DFT results

We ran PBEsol on O impurity at the Sigma 11 (113) symmetric tilt boundary about [1-10] in fcc Rh (area per solute atom of 0.84 nm²) (remark: the same calculation in r2SCAN missed its lab check) and found that its segregation energy at the most stable site, relative to an interstitial site in bulk Rh (negative = favorable segregation) is -0.71 eV.